First-principles data

Sc4Cs5O8 in Cmmm was studied in r2SCAN+rVV10, where its rigidity modulus equals 9 GPa and its modulus of elasticity equals 22 GPa. Rb6Cr2Se7 in C2 was studied in r2SCAN+rVV10, where its rigidity modulus equals 7 GPa and its modulus of elasticity equals 19 GPa. ReTa4 in I4/m was studied in r2SCAN, where its rigidity modulus equals 90 GPa and its modulus of elasticity equals 239 GPa. Y2Ca6O9 in P-31m was studied in r2SCAN, where its rigidity modulus equals 70 GPa and its modulus of elasticity equals 172 GPa. Within r2SCAN, V5N6 in P6_3/mcm is found to have a rigidity modulus of 177 GPa and a modulus of elasticity of 438 GPa. Within r2SCAN+rVV10, alpha-yttrium dicarbide is found to have a rigidity modulus of 48 GPa and a modulus of elasticity of 128 GPa. Within r2SCAN, TiSc2N3 in P-3m1 is found to have a rigidity modulus of 187 GPa and a modulus of elasticity of 445 GPa. Within r2SCAN+D4, SeO2 in P212121 is found to have a rigidity modulus of 17 GPa and a modulus of elasticity of 40 GPa. Ga5Y4Ba in Cmcm was studied in r2SCAN+rVV10, where its rigidity modulus equals 29 GPa and its modulus of elasticity equals 69 GPa. Within r2SCAN, La2Po3 in R-3m is found to have a rigidity modulus of 8 GPa and a modulus of elasticity of 21 GPa. Ag2S (disilver sulfide) in Fd-3m was studied in r2SCAN, where its rigidity modulus equals 11 GPa and its modulus of elasticity equals 32 GPa. As measured, SiC (phase not stated) has a shear modulus of 179 GPa (ceramic, armour-grade tile, density 3.152 g/cm3, ultrasonic). As measured, SiC (α, P63mc) has a Young's modulus of 450 GPa (pressureless-sintered dense commercial ceramic). SiC in R3m was studied in r2SCAN+rVV10, where its rigidity modulus equals 201 GPa and its modulus of elasticity equals 467 GPa. BiNa3O4 in P2/c was studied in r2SCAN, where its rigidity modulus equals 45 GPa and its modulus of elasticity equals 111 GPa. MgZnF4 in Cmmm was studied in r2SCAN, where its rigidity modulus equals 45 GPa and its modulus of elasticity equals 119 GPa. Within r2SCAN, ordered In0.25Al0.75N in Pmn2_1 is found to have a rigidity modulus of 108 GPa and a modulus of elasticity of 274 GPa. ZnInAsTe in R3m was studied in r2SCAN+rVV10, where its rigidity modulus equals 26 GPa and its modulus of elasticity equals 67 GPa. Zr6Ge2Si9P in Cmcm was studied in r2SCAN, where its rigidity modulus equals 88 GPa and its modulus of elasticity equals 215 GPa. Within r2SCAN, MgFe2Ir2 in P4/nmm is found to have a rigidity modulus of 75 GPa and a modulus of elasticity of 188 GPa. Zn2Pd2Ba in I4/mmm was studied in r2SCAN, where its rigidity modulus equals 21 GPa and its modulus of elasticity equals 57 GPa. AgS3 in C2 was studied in r2SCAN+rVV10, where its rigidity modulus equals 10 GPa and its modulus of elasticity equals 28 GPa. Cr3Si-type AlMo3 was studied in PBEsol, where its rigidity modulus equals 131 GPa and its modulus of elasticity equals 334 GPa. Within r2SCAN, Ni2CoGe4 in C2/m is found to have a rigidity modulus of 60 GPa and a modulus of elasticity of 157 GPa. Within r2SCAN, ordered In0.2Al0.8N in I-4 is found to have a rigidity modulus of 113 GPa and a modulus of elasticity of 285 GPa. Within r2SCAN, Rh2Zr2Sc in I4/mmm is found to have a rigidity modulus of 52 GPa and a modulus of elasticity of 140 GPa.